First-principles data

With transition-state theory on rev-vdW-DF2//r2SCAN+rVV10 (no better than guessing on published processes), we obtain for the initial uptake of MoCl5 after the inhibitor 1,2,4-triazole (100 Pa; a full layer wherever it stays) on bare Mo(110) versus amorphous Si3N4 with 4.3 NH2 and 4.3 NH per nm² (precursor at 10 Pa) (remark: this method missed its lab check on sticking probabilities; first steps on ideal surfaces, not a film's selectivity; one patch of a glass that a learned potential made; the slab has a lower form; this approach missed its lab check on selectivity; uptake on Mo(110) may be too high; uptake on Si3N4 may be too high) a log10 of the uptake selectivity for Mo(110) over Si3N4 (ratio of rates) at 250 °C of 0.0 and a log10 of the uptake selectivity for Mo(110) over Si3N4 (ratio of rates) at 400 °C of 0.5.